Computed values

compound; symmetry; system; method; remark; result
Cd2MgS3; I-4m2, #119; Sb_S center (next to 4 Cd), 1 in 15; DFT (PBE); -; "total spin moment per cell 0.999 Bohr magnetons; maximum site-projected spin moment 0.218 Bohr magnetons"
Ga5P2As2Sb; Cm, #8; Fe_Ga center (next to 3 P and 1 Sb), 1 in 15; DFT (PBEsol); doubtful: the moment doesn't fit the electron count, so bands are partly filled on this k-mesh; "total spin moment per cell 3.999 Bohr magnetons; maximum site-projected spin moment 2.914 Bohr magnetons"
ScGa2AlN4; P3m1; Sn substituting for Al, 1 in 4; hybrid DFT (HSE06); doubtful; "total spin moment per cell 0.493 Bohr magnetons; maximum site-projected spin moment 0.080 Bohr magnetons"
Pb5HfTi4O15; Cm; neutral Pb vacancy (site 4 of 5), 25-atom cell; PBEsol+U; doubtful; total spin moment per cell 0.002 Bohr magnetons
Al2Cu3Co; R-3m, #166; Pt_Cu center (8-fold site), 16.7% Pt; DFT (PBEsol); doubtful; total spin moment per cell 1.215 Bohr magnetons
magnesium tin nitride (MgSnN2); R3m, #160; Mg_Sn^{0} center, 28-atom cell; DFT (r2SCAN); -; total spin moment per cell 2 Bohr magnetons
AlGa2InP4; Cm, #8; V_Ga^{0} center (site 1 of 2), 32-atom cell; r²SCAN+D3(BJ); doubtful; "total spin moment per cell 0.268 Bohr magnetons; maximum site-projected spin moment 0.040 Bohr magnetons"
SrBaO2; C2/m, #12; V_O^{0} center, under -3.6% of biaxial strain in the (11-20) plane ({110} on the underlying cubic axes), 36-atom cell; DFT (PBEsol); doubtful: the moment doesn't fit the electron count, so bands are partly filled on this k-mesh; "total spin moment per cell 1.111 Bohr magnetons; maximum site-projected spin moment 0.037 Bohr magnetons"
WO3; P4/mmm; neutral W vacancy, under -0.5% of biaxial strain in the (001) plane, 32-atom cell; DFT (PBE); doubtful: the moment doesn't fit the electron count, so bands are partly filled on this k-mesh; "total spin moment per cell 5.146 Bohr magnetons; maximum site-projected spin moment 1.197 Bohr magnetons"
YInScAlO6; R3; Zn substituting for Al, 1 in 4; DFT (r2SCAN); -; "total spin moment per cell 1 Bohr magnetons; maximum site-projected spin moment 0.136 Bohr magnetons"
GeSi5; P-3m1, #164; Cu_i^{0} center, 48-atom cell; PBE+D2; doubtful: the moment doesn't fit the electron count, so bands are partly filled on this k-mesh; "total spin moment per cell 0.556 Bohr magnetons; maximum site-projected spin moment 0.045 Bohr magnetons"
boron nitride (BN); -; C_N center in a sheet, 1 in 16; DFT (PBEsol); -; "total spin moment per cell 1 Bohr magnetons; maximum site-projected spin moment 0.213 Bohr magnetons"
perovskite KMgF3; Pm-3m; neutral K vacancy, 40-atom cell; DFT-LDA; doubtful; "total spin moment per cell 0.000 Bohr magnetons; maximum site-projected spin moment 0.000 Bohr magnetons"
Ti2CaSrO6; Cmcm, #63; Fe_Ti center, 12.5% Fe; DFT (PBEsol); -; "total spin moment per cell 2 Bohr magnetons; maximum site-projected spin moment 1.654 Bohr magnetons"
HfCo2; Fd-3m; Ni substituting for Co, 1 in 16; DFT (r2SCAN); doubtful; total spin moment per cell 14.21 Bohr magnetons
BiNbLi2O6; R3, #146; Hf_Nb center, 1 in 4; DFT (PBE); -; "total spin moment per cell 0.996 Bohr magnetons; maximum site-projected spin moment 0.132 Bohr magnetons"
ZrHfSi2O8; I-4, #82; Ga_Si center (site 1 of 2), 1 in 4; DFT (PBEsol); -; "total spin moment per cell 0.985 Bohr magnetons; maximum site-projected spin moment 0.110 Bohr magnetons"
Na3OCl; Pm-3m; neutral Cl vacancy, 40-atom cell; DFT (PBEsol); doubtful: the moment doesn't fit the electron count, so bands are partly filled on this k-mesh; "total spin moment per cell 0.750 Bohr magnetons; maximum site-projected spin moment 0.010 Bohr magnetons"
Zr3HfO8; Amm2, #38; La_Zr center (site 2 of 2), 1 in 6; revPBE; -; "total spin moment per cell 0.996 Bohr magnetons; maximum site-projected spin moment 0.124 Bohr magnetons"
hafnium oxide (HfO2); P42/nmc, #137; V_Hf^{0} center, under +3% of biaxial strain in the (001) plane, 24-atom cell; DFT (PBEsol); -; "total spin moment per cell 4 Bohr magnetons; maximum site-projected spin moment 0.567 Bohr magnetons"
ilmenite-type LiNbO3; R-3; Hf substituting for Nb, 1 in 8; revTPSS; -; "total spin moment per cell 1 Bohr magnetons; maximum site-projected spin moment 0.076 Bohr magnetons"
Mg3HgS2Se2; P3m1, #156; As_Se center (next to 1 Hg and 3 Mg), 12.5% As; HSE03; doubtful; total spin moment per cell 1 Bohr magnetons
sodium hydride (NaH); I4/mmm, #139; V_Na^{0} center, under +1% of biaxial strain in the (001) plane, 32-atom cell; DFT (PBEsol); -; "total spin moment per cell 0.979 Bohr magnetons; maximum site-projected spin moment 0.071 Bohr magnetons"
Al3GaPAs3; Pm, #6; V_As^{0} center (next to 3 Al and 1 Ga), 32-atom cell; DFT (PBEsol); doubtful; "total spin moment per cell 0.214 Bohr magnetons; maximum site-projected spin moment 0.021 Bohr magnetons"
Al3BN4; P-42m, #111; V_Al^{0} center (site 1 of 2), under +2.4% of biaxial strain in the (001) plane, 32-atom cell; PW91; -; "total spin moment per cell 3 Bohr magnetons; maximum site-projected spin moment 0.533 Bohr magnetons"
cubic cobalt monogermanide; -; Ge_Co^{0} center, 32-atom cell; DFT (PBEsol); doubtful: the moment doesn't fit the electron count, so bands are partly filled on this k-mesh; "total spin moment per cell 1.184 Bohr magnetons; maximum site-projected spin moment 0.093 Bohr magnetons"
ZrSnS2Se2; P3m1, #156; Nb_Sn center, 1 in 4; vdW-DF2; doubtful: the moment doesn't fit the electron count, so bands are partly filled on this k-mesh; "total spin moment per cell 0.555 Bohr magnetons; maximum site-projected spin moment 0.237 Bohr magnetons"
bismuth tellurochloride (BiTeCl); P63mc, #186; Cl_i^{0} center, under +1.6% of biaxial strain in the (0001) plane (on the ordered crystal's own axes), 24-atom cell; PBE+D4; doubtful: the moment doesn't fit the electron count, so bands are partly filled on this k-mesh; "total spin moment per cell 0.553 Bohr magnetons; maximum site-projected spin moment 0.139 Bohr magnetons"
TiZrHf2S8; P2/m, #10; V_S^{0} center (next to 2 Hf and 1 Ti), 24-atom cell; PBE+D3(BJ); doubtful: the moment doesn't fit the electron count, so bands are partly filled on this k-mesh; "total spin moment per cell 1.347 Bohr magnetons; maximum site-projected spin moment 0.489 Bohr magnetons"
GeSi3O8; Cmmm; neutral Si vacancy (site 1 of 2), 24-atom cell; DFT (PBE); doubtful: the moment doesn't fit the electron count, so bands are partly filled on this k-mesh; "total spin moment per cell 3.647 Bohr magnetons; maximum site-projected spin moment 0.423 Bohr magnetons"
ZrHfS2Se2; P3m1, #156; As_S center (next to 3 Hf), 1 in 8; hybrid DFT (HSE06); doubtful; "total spin moment per cell 0.000 Bohr magnetons; maximum site-projected spin moment 0.000 Bohr magnetons"
NaRbH2O2; Pm, #6; F_O center (5-fold site), under +1% of biaxial strain in the (001) plane (on the ordered crystal's own axes), 12.5% F; DFT (PBEsol); doubtful; "total spin moment per cell 0.002 Bohr magnetons; maximum site-projected spin moment 0.000 Bohr magnetons"